Ni7SbAs2 [P63cm, no. 185] by r²SCAN+rVV10 -> V/N 12.5 A^3/atom
In2SnTe [I-42d, no. 122] by an independent-particle absorption spectrum (r²SCAN, shifted to HSE06's gap) -> calculated energy of the absorption threshold above the fundamental gap 0.10 eV, birefringence value (Δn) at λ = 589 nm 0.174, refractive index n (λ = 589 nm) 4.01
FeTiO3 [Cc] by r²SCAN+U -> maximum magnetic moment on an individual atom 3.40 μ_B, μ0M 0.00 T, energy change from FM to the most stable non-FM ordering -23 meV per magnetic atom [experiment: FeTiO3 (ilmenite, R-3): ordered moment = 4 μB (for Fe)]
Pr2Th3 [R-3m, no. 166], (01-15)-oriented surface by r²SCAN+rVV10 -> surface energy per unit area 1.16 J m-2